Calculated properties

Q: What does DFT-HSE06 give for an ordered Sn0.5Ge0.5O2(001) slab (space group P21/c) (4.9 Å film)?
A: The conduction band minimum below the vacuum level is 6.08 eV.

Q: What does LAK give for a Cl_P center in In2TeP (space group R-3m) (1 in 7) (remark: doubtful: it includes the strain energy of another functional's geometry)?
A: The energy of substitution is -1.54 eV.

Q: What does DFT (LDA) give for a sheet of 1T-hafnium(IV) sulfide (1 layer)?
A: The reciprocal of the direction-averaged inverse hole effective mass is 0.242 m_0.

Task: estimate the LDA (VWN) result for intermetallic Co3Ag (space group Pmmn).
Answer: electronic density of states near the Fermi level (within about 0.2 eV) 1.185 states/eV per atom, DOS spin polarization near EF -73.80 % and maximum local spin moment 1.692 μ_B

Q: What does PET-MAD-S 1.6 (machine-learned potential) give for Al3PAs2 (space group Cc)?
A: The average volume per atom is 22.1 Å³/atom.

Q: What does HSE06@PBE give for an Y3C2Br(11-20) slab (space group P-3m1) (7.2 Å film)?
A: The calculated Eg is 1.09 eV.

Task: estimate the DFT-r2SCAN result for an intermetallic PdAuSn8(100) slab (space group C222) (9.9 Å film).
Answer: surface energy σ 0.59 J m⁻²

Q: What does DFT-PBE give for TaNbO5 (tantalum niobium oxide) (space group Cm)?
A: The unit-cell edge length a is 8.600 Å, the b is 6.743 Å and the c is 5.846 Å.